Computed values

DFT (r2SCAN) predicts that TiNb2C3 (space group P-3m1) has an elastic shear modulus of 211 GPa and a Young's modulus of 512 GPa.
DFT (r2SCAN) predicts that Zr2Fe3Si(11-21) surface (space group P63/mmc) has a surface energy per unit area of 2.42 J m⁻².